- PdAg2 intermetallic (space group No. 12): DFT-r2SCAN calculated band gap 0.00 eV